Calculated properties

TiTaNbCo9 [Amm2], -4.5% uniaxial strain along [001] by PET-OMat-S (machine-learned potential) => total energy per atom referenced to zero strain 25.50 meV atom⁻¹, uniaxial stress (+ tensile, − compressive) -15.83 GPa
Na2AgCuO4 [Amm2], +1.5% biaxial strain in the (100) plane by DFT (PBE) => total energy per atom referenced to zero strain 1.387 meV atom⁻¹, mean in-plane stress (negative in compression) 1.223 GPa
BGaP2 [No. 160], +1% uniaxial strain along [0001] by DFT-LDA => total energy per atom referenced to zero strain 1.325 meV atom⁻¹, uniaxial stress (+ tensile, − compressive) 2.729 GPa
TiTaNbN3 (titanium tantalum niobium nitride) [No. 25], -1% uniaxial strain along [001] by PET-MAD-S 1.6 (machine-learned potential) => total energy per atom referenced to zero strain 1.727 meV atom⁻¹, uniaxial stress (+ tensile, − compressive) -5.282 GPa
In2GaAlO6 (indium gallium aluminum oxide) [No. 8], -3% biaxial strain in the (001) plane by MACE-MPA-0+D3(BJ) (machine-learned potential) => total energy per atom referenced to zero strain 13.74 meV atom⁻¹, mean in-plane stress (negative in compression) -6.327 GPa
Ga3Al2Sb5 [R3m], -1.5% uniaxial strain along [1-100] by MACE-MPA-0 (machine-learned potential) => total energy per atom referenced to zero strain 1.476 meV atom⁻¹, uniaxial stress (+ tensile, − compressive) -1.046 GPa
Fe2PtNi5 [Pmmm], -1.2% biaxial strain in the (100) plane by PET-OMat-S (machine-learned potential) => total energy per atom referenced to zero strain 2.822 meV atom⁻¹, mean in-plane stress (negative in compression) -3.249 GPa
HfZr3Au6In6 [I-42m], -2.4% biaxial strain in the (001) plane by PET-OMat-S (machine-learned potential) => total energy per atom referenced to zero strain 7.780 meV atom⁻¹, mean in-plane stress (negative in compression) -2.675 GPa
GeO6Si2 [No. 5], +0.8% biaxial strain in the (001) plane by r2SCAN meta-GGA => total energy per atom referenced to zero strain 0.168 meV atom⁻¹, mean in-plane stress (negative in compression) 0.693 GPa
Nb2AsP [Pc], -0.75% uniaxial strain along [001] by MACE-MPA-0 (machine-learned potential) => total energy per atom referenced to zero strain 0.657 meV atom⁻¹, uniaxial stress (+ tensile, − compressive) -1.692 GPa
BaSrTi2O6 (barium strontium titanium oxide) [No. 8], +4.5% biaxial strain in the (001) plane by r2SCAN meta-GGA => total energy per atom referenced to zero strain 21.04 meV atom⁻¹, mean in-plane stress (negative in compression) 5.482 GPa
alpha-quartz GeO2 [P3221], +2% biaxial strain in the (0001) plane by LAK => total energy per atom referenced to zero strain 1.567 meV atom⁻¹, mean in-plane stress (negative in compression) 1.425 GPa
K2BaSnO4 (potassium barium tin oxide) [No. 12], +3.6% biaxial strain in the (100) plane by SevenNet-l3i5+D3(BJ) (machine-learned potential) => total energy per atom referenced to zero strain 19.83 meV atom⁻¹, mean in-plane stress (negative in compression) 4.831 GPa
TiWO5 (titanium tungsten oxide) [No. 38], +4.5% uniaxial strain along [001] by r2SCAN meta-GGA => total energy per atom referenced to zero strain 15.16 meV atom⁻¹, uniaxial stress (+ tensile, − compressive) 7.675 GPa
Ga3AlO6 (gallium aluminum oxide) [No. 8], +0.5% biaxial strain in the (100) plane by MACE-MPA-0 (machine-learned potential) => total energy per atom referenced to zero strain 0.389 meV atom⁻¹, mean in-plane stress (negative in compression) 1.176 GPa
Al2In4P3Sb3 [No. 8], +3.6% uniaxial strain along [100] by r2SCAN meta-GGA => total energy per atom referenced to zero strain 8.496 meV atom⁻¹, uniaxial stress (+ tensile, − compressive) 2.712 GPa